Ru(0001) with one hcp-bound O atom per four top-layer Ru atoms (2×2 periodicity), surface Ru atom (bonded to 9 Ru, and to 2 C of the adsorbate; 1.2 Å below the adsorbate-free surface's top heavy atom) beside the adsorbed product of the step RuCp2 → C10H9Ru* + H* (RuCp2 dissociates at a C-H bond of a ring), coverage 0.99 × 10¹⁴ cm⁻² | RPBE ΔSCF on r2SCAN+rVV10 geometries (remark: its lab check passed, but had no case like this; the product may have lower forms) | core-level Ru 3d5/2 binding energy (from the Fermi level, calibrated to one measured line) 279.60 eV | core-level Ru 3d5/2 binding-energy shift (relative to the substrate's own line) -0.39 eV